Calculated properties

Ba2WMoO8 (I-4) / r2SCAN / one-dimensional r.m.s. amplitude of vibration of barium atoms at 0 K 0.038 Å / one-dimensional r.m.s. amplitude of vibration of tungsten atoms at 0 K 0.033 Å / one-dimensional r.m.s. amplitude of vibration of molybdenum atoms at 0 K 0.038 Å / one-dimensional r.m.s. amplitude of vibration of oxygen atoms at 0 K 0.065 Å